DFT results

| Formula | Case | Method | Remark | r_min(Ar–O), charge state q = +3 [Å] |
|---|---|---|---|---|
| B-niobium(V) oxide | argon at an interstitial site (Ar_i) | HSE06 | the guest may have taken a host atom's site | 2.58 |